Simulation summary

- SnBiGaSe4, freestanding sheet: DFT (LDA) (remark: doubtful) ionization potential 5.5 eV
- ordered Cd0.5Zn0.5F2, freestanding sheet, uniaxially strained by +3.6% along a shortest lattice vector, transverse dimensions unchanged: DFT-PBEsol ionization potential 8.7 eV
- HfSn3Se6S2, freestanding sheet, biaxially strained in plane by +1.5%: DFT-PBE ionization potential 6.1 eV
- GeTaVS6, sheet, +1.5% uniaxial strain in its plane, at right angles to a shortest lattice vector: SCAN ionization potential 5.7 eV